Simulation summary

* α-cristobalite SiO2(101) with 4.9 single silanols per nm², reaction O-WCl4* + H2S → O-WCl3(SH)* + HCl (co-reactant's ligand exchange; following O-H* + WCl5 → O-WCl4* + HCl; the grafted W is bonded to one O and one OH of the surface), 1.63 nm² cell: transition-state theory on RPBE//r2SCAN+rVV10 (remark: r2SCAN+rVV10 missed its lab check on barriers; the saddle may be that of another motion) log10 k (s⁻¹) for barrier crossing from the adsorbed state, 300 °C 7.3, log10 k (s⁻¹) for barrier crossing from the adsorbed state, 400 °C 8.2
* Ge(111) with a monolayer of H (one on each outermost Ge atom), etch step (*Ge)GeF3 → *GeF + GeF2(g) (GeF2 leaving), 1.25 nm² cell: transition-state theory on HSE06-D3(BJ)//r2SCAN+rVV10 with a ωB97M-V cluster correction (remark: r2SCAN+rVV10 missed its lab check on barriers) base-10 logarithm of the rate constant k (s⁻¹) for crossing the activation barrier at 25 °C -6.3, base-10 logarithm of the rate constant k (s⁻¹) for crossing the activation barrier at 250 °C 2.0, base-10 logarithm of the rate constant k (s⁻¹) for crossing the activation barrier at 600 °C 6.4
* amorphous Si3N4 with 4.3 NH2 and 4.3 NH per nm², etch step (*N)2SiF2 + HF(g) + HF(g) → (*N)SiF3 + *NH + HF(g) (HF breaking the Si-N back bond, with a second HF as the proton's relay; once the site has reacted with 1 HF), at the Si that starts bonded to F at 1.59, F at 1.60, N at 1.71 and N at 1.73 Å, whose 1.71 Å bond breaks, 1.16 nm² cell: transition-state theory on r2SCAN+rVV10 (remark: this method missed its lab check on barriers; a higher saddle may lie on the way; a proton is already shared or passed in the adsorbed state; its edge-sharing tetrahedra may be unusually reactive; one patch of a glass that a learned potential made; one site of one small amorphous model; the surface is metastable, as it has a lower form) log₁₀ of the surface reaction rate constant k (s⁻¹) from the adsorbed state at 25 °C -6.8, log₁₀ of the surface reaction rate constant k (s⁻¹) from the adsorbed state at 250 °C 1.6, log₁₀ of the surface reaction rate constant k (s⁻¹) from the adsorbed state at 600 °C 6.0
* GaN(0001), with OH on three in four of the top Ga atoms and H2O on the rest, reaction O-H* + WF6 → O-WF5* + HF (first ligand exchange), 1.05 nm² cell: transition-state theory on rev-vdW-DF2//r2SCAN+rVV10 (remark: r2SCAN+rVV10 missed its lab check on barriers; a higher saddle may lie on the way; other bonds change too; the polar slab has an unscreened field) log10 k (s⁻¹) for barrier crossing from the adsorbed state, 400 °C 6.9
* biaxially strained GaAs(110) (+1.5% in plane, otherwise clean), reaction H* + H* → H2(g) (recombinative desorption) at two bonded surface atoms (Ga-H and As-H), 1.39 nm² cell: transition-state theory on HSE06-D3(BJ)//r2SCAN+rVV10 (remark: r2SCAN+rVV10 missed its lab check on barriers; a higher saddle may lie on the way) log₁₀ of the first-order rate constant for barrier crossing at 400 °C, in s⁻¹ 2.7, log₁₀ of the first-order rate constant for barrier crossing at 550 °C, in s⁻¹ 4.6, log₁₀ of the first-order rate constant for barrier crossing at 700 °C, in s⁻¹ 5.9